DFT results

[HSE06 on r²SCAN geometries] InGaZnO4 in the amorphous phase, Ga atom (bonded to 4 O; 3.78 Å from the defect) at an O vacancy holding two H (charge 0; as two H on metals; the missing O was bonded to 2 Ga and 1 Zn; nearest metals Ga at 1.7 Å, Ga at 1.9 Å, Zn at 2.0 Å, Zn at 3.8 Å and In at 3.9 Å) (remark: such values missed their lab check; a learned potential made the glass): ⁷¹Ga quadrupolar coupling constant C_Q = 10.8 MHz